Simulation summary

[HSE06+D3(BJ)] TaSnS₃Te (No. 156): V/N = 21.1 Å³/atom